Computed values

At the r²SCAN level, a (0001)-oriented surface of D019 Ni3In (8.3 Å film) shows a mean nearest-neighbor separation of 2.504 Å, a z_max − z_min of the slab's atomic positions of 6.686 Å and a smallest interatomic separation of 2.461 Å.
At the PBEsol level, a (100)-oriented surface of ZrTe2 (No. 12) (9.5 Å film) shows a mean nearest-neighbor separation of 2.898 Å, a z_max − z_min of the slab's atomic positions of 7.651 Å and a smallest interatomic separation of 2.804 Å.
At the r²SCAN level, the (100) surface of ScHf2Si2 (P4/mbm) (14.0 Å film) shows a mean nearest-neighbor separation of 2.607 Å, a z_max − z_min of the slab's atomic positions of 12.63 Å and a smallest interatomic separation of 2.380 Å.
According to HSE06, a (11-20)-oriented surface of CdZn3Te4 (No. 160) (6.5 Å film) has a mean nearest-neighbor separation of 2.637 Å, a z_max − z_min of the slab's atomic positions of 5.050 Å and a smallest interatomic separation of 2.594 Å.
According to r²SCAN, a (001)-oriented surface of NaRuPb2O6 (No. 14) (16.1 Å film) has a mean nearest-neighbor separation of 2.022 Å, a z_max − z_min of the slab's atomic positions of 15.90 Å and a smallest interatomic separation of 1.794 Å.
According to r²SCAN, a (100)-oriented surface of CuZn3Ga (No. 63) (6.4 Å film) has a mean nearest-neighbor separation of 2.552 Å, a z_max − z_min of the slab's atomic positions of 4.579 Å and a smallest interatomic separation of 2.508 Å.
At the r²SCAN level, a (11-20)-oriented surface of HfTiNbN3 (No. 156) (9.3 Å film) shows a mean nearest-neighbor separation of 2.073 Å, a z_max − z_min of the slab's atomic positions of 7.840 Å and a smallest interatomic separation of 1.963 Å.
At the HSE06 level, the (001) surface of Tl2ReCl2Br4 (C2/m) (11.8 Å film) (remark: not the ground state) shows a mean nearest-neighbor separation of 2.627 Å, a z_max − z_min of the slab's atomic positions of 9.055 Å and a smallest interatomic separation of 2.344 Å.